Simulation summary

According to r²SCAN, InAg3Mg2La3 (Amm2, no. 38) has an EFG Vzz (Mg) of 0.27 ×10²¹ V/m², an asymmetry parameter of the electric field gradient at Mg of 0.62, a size of the Mg NMR quadrupolar coupling CQ of 1.32 MHz, a highest zero-field quadrupole resonance frequency of the Mg nuclei of 0.371 MHz, an EFG Vzz (In) of 4.83 ×10²¹ V/m² and an asymmetry parameter of the electric field gradient at In of 0.21.
According to r2SCAN+U, CsCo(SO4)2 (P-1) has a hull distance of 3 meV atom⁻¹ and a ρ_calc of 3.52 g/cm³.
According to r²SCAN, Li4O6 (Cc, no. 9) has a net magnetic moment μ of 0.10 μ_B/atom.
According to r2SCAN+rVV10, recoil-free γ-ray resonance absorption by antimony-121 in FrSbCl4 (C2/m, no. 12) has a δ(Sb) relative to InSb of -8.13 mm/s, an e²qQ for Sb of 6.10 mm/s, an EFG Vzz (Sb) of -13.9 ×10²¹ V/m² and an asymmetry parameter of the electric field gradient at Sb of 0.07.
According to HSE, RuNiSbO6 (P-31c, no. 163) has a theoretical Eg^dir of 2.22 eV.
According to r2SCAN+rVV10, BiSnMgLa (Pmmm, no. 47) has a B0 of 54 GPa.
At the r²SCAN level, Mn4Ta5Ti (P4/mmm, no. 123) shows a plasma frequency ωp of 4.05 eV, a root-mean-square Fermi velocity of 4.85 ×10⁵ m/s, a ρλ of 15.0 ×10⁻¹⁶ Ω m², a minimum plasma frequency of 2.93 eV, an ωp,max of 4.51 eV and a ρλ product along the best axis of 12.0 ×10⁻¹⁶ Ω m².
According to r²SCAN, Sn3IrNi2Sc3 (P-62m, no. 189) has a real relative permittivity (n² − k²) at 633 nm of 11 and an imaginary part of the dielectric function at 633 nm of 24.
According to r2SCAN+rVV10, CsAs2Te4 (P1, no. 1) has an electron occupation of the 5s subshell per tellurium atom of 1.9, an occupied Te 5s band center relative to the valence band maximum of -10.62 eV, an electron occupation of the 5p subshell per tellurium atom of 4.2 and an occupied Te 5p band center relative to the valence band maximum of -2.18 eV.
At the r²SCAN level, Rh4YB4 (P4_2/n, no. 86) shows a lightness in the CIE L*a*b* color space of 76, a redness (a*) of 1, a CIELAB b* of 3 and a metric chroma C*ab of 3.
At the r2SCAN + spin-orbit coupling level, Ni3CoSc2 (P6_3/mmc, no. 194) shows a magnetic anisotropy constant K of 0.53 MJ/m³ and an E_MCA of 0.27 meV per magnetic atom.
According to r²SCAN, In8Ag2Cu3 (Cmmm, no. 65) has an interband part of Im ε(ω) at a photon energy of 0.5 eV of 116, an interband part of Im ε(ω) at a photon energy of 0.75 eV of 46, an interband part of Im ε(ω) at a photon energy of 1 eV of 41, an interband part of Im ε(ω) at a photon energy of 1.25 eV of 45, an interband part of Im ε(ω) at a photon energy of 1.5 eV of 38 and an interband part of Im ε(ω) at a photon energy of 2 eV of 22.